DFT results

With r²SCAN, we obtain for MoInBiO6 (space group No. 29) an ε(0) of 26. Calculations on LiZnN (space group F-43m) with r²SCAN yield an ε(0) of 15. With r2SCAN+D4, we obtain for scandium oxybromide (space group No. 59) an ε(0) of 9. Calculations on Be2(BO3)(ClO2) (space group C2) with r2SCAN+rVV10 yield an ε(0) of 4. With r²SCAN, we obtain for Mg8Ca13Te7O42 (space group No. 146) an ε(0) of 20. Calculations on Rb3BAs2 (space group No. 15) with r2SCAN+rVV10 yield an ε(0) of 8. With r²SCAN, we obtain for Al2K2Sb2O7 (space group No. 164) an ε(0) of 7. Calculations on RaLiF3 (space group No. 194) with r²SCAN yield an ε(0) of 13. Calculations on Sr-celsian (strontium aluminosilicate) (space group No. 15) with r2SCAN+rVV10 yield an ε(0) of 7. With GGA-PBEsol, we obtain for rock-salt BaO (space group Fm-3m) an ε(0) of 112. In the lab, it shows a static permittivity of 34 (298 K). Calculations on MgKSb (space group No. 129) with r²SCAN yield an ε(0) of 11. With r²SCAN, we obtain for RuSi4P4 (space group No. 1) an ε(0) of 16. Calculations on sodium hexafluorohafnate (space group No. 14) with r²SCAN yield an ε(0) of 8. With r2SCAN+rVV10, we obtain for ZrRaS3 (space group No. 221) an ε(0) of 113. Calculations on LiC2O2 (space group C2/m) with r²SCAN yield an ε(0) of 5. With HSE, we obtain for Ti2ScNaO6 (space group No. 26) an ε(0) of 54.